* Mg5Ni2O8 [P42/mmc, No. 131]: r2SCAN+U energy of formation -2.39 eV/atom
* SrAcCuSe3 [Cmcm, No. 63]: HSE06 energy of formation -1.78 eV/atom
* Ti3AuN [Pm-3m, No. 221]: PBEsol energy of formation -1.13 eV/atom
* D022 NbNi3: PBE energy of formation -0.31 eV/atom; vs measured: NbNi3 (δ): formation enthalpy -130 kJ/mol, or -0.33 eV/atom
* Cs2ZnSiS4 [C2]: HSE06 energy of formation -1.20 eV/atom
* NbSn4 [P4/mmm]: r2SCAN energy of formation 0.00 eV/atom
* YCuP2 [P4/nmm, No. 129]: r2SCAN energy of formation -0.99 eV/atom
* GdRhAs [Pnma]: r2SCAN energy of formation -1.17 eV/atom